According to transition-state theory on ωB97M-V//r2SCAN+rVV10, SiH3Cl adsorbed on amorphous HfO2 with 6.7 OH per nm² (1.19 nm² cell, gas at 10 Pa) (remark: not checked against measurements; one patch of a glass that a learned potential made) has a log10 θ_mol,eq (fractional, non-reactive) at 250 °C of -7.6.

At the transition-state theory on optB88-vdW//r2SCAN+rVV10 level, the reaction [C6H5O3P]H* + MoCl5 → [C6H5O3P]MoCl4* + HCl at a full inhibitor layer of phenylphosphonic acid (bound by PhPO3H2 → PC6H6O3* + ½ H2; 4.5 per nm²) on clean TiN (100) facet (1.78 nm² surface unit cell, gas-phase pressure of 10 Pa) (remark: not checked against measurements; each molecule is taken to wait as the bound ion; from a constrained structure, not a true saddle; the adsorbed precursor is ionized, so this holds only at about one per cell; the final products' energy is unknown; with estimated vibrations) shows a log10 of the net rate per site in s⁻¹ at 250 °C, ignoring competing reactions of -23.0, a log10 of the net rate per site in s⁻¹ at 400 °C, ignoring competing reactions of -16.3 and a log10 of the net rate per site in s⁻¹ at 550 °C, ignoring competing reactions of -13.7.